First-principles data

Crystal & Symmetry & Case & Theory & Remark & Result \\
\hline
B$_{2}$S$_{2}$O$_{9}$ & C2, #5 & +1.5% biaxial strain in the (001) plane & mTASK & - & hole effective mass m$_{h}$* harmonically averaged over directions 2.837 m_0 \\
NaLi$_{2}$MoO$_{4}$ & I$\bar{4}$2m, #121 & - & PBEsol+DMFT & - & largest local d moment surviving at long times in the paramagnet 0.820 μ_B; maximum short-time (τ = 0) d-shell moment 1.632 μ_B \\
MoCoGe & Pnma & at 6 GPa & DFT-LDA & - & near-Fermi-level density of states (DOS, window half-width ≈ 0.4 eV) 0.895 states/eV per atom \\
CdHgZnTe$_{3}$ & P3m1, #156 & - & r2SCAN meta-GGA & - & volume per atom 32.9 Å3/atom \\
W3VS8 & P-6m2 & on the lattice of W3VSe8 & rev-vdW-DF2 & - & net magnetic moment μ 0.07 μB/atom \\
BaNiIrSi2 & I-4m2 & - & DFT (PBEsol) & - & lowest zone-center optical phonon frequency (negative if imaginary) 99.47 cm-1 \\
NaCuBrI & P3m1, #156 & - & PET-OMat-S (machine-learned potential) & without LO-TO splitting & highest phonon wavenumber at q = 0 (without LO–TO splitting) 178 cm-1 \\
FeCo$_{3}$ & P$\bar{6}$m2, #187 & - & PBEsol+SOC & - & net magnetic moment μ 1.73 μB/atom \\
Co$_{2}$Cu$_{3}$Al$_{4}$ & Pmmm, #47 & - & mBEEF & - & net magnetic moment μ 0.42 μB/atom \\
InGaAl10N10As2 & P1 & +2% uniaxial strain along [100] & DFT (PBEsol) & - & volume per atom 12.6 Å3/atom \\
In7NSb6 & R3m & - & r2SCAN meta-GGA & - & volume per atom 32.4 Å3/atom \\
LaCu2Ga2 & P4/nmm & - & MACE-MPA-0 (machine-learned potential) & - & polycrystalline shear modulus in the Voigt-Reuss-Hill approximation 29.36 GPa; modulus of elasticity (Hill average) 77.47 GPa; stiffness matrix element C11 118.1 GPa; stiffness matrix element C12 31.19 GPa; stiffness matrix element C13 62.05 GPa; stiffness matrix element C33 96.95 GPa \\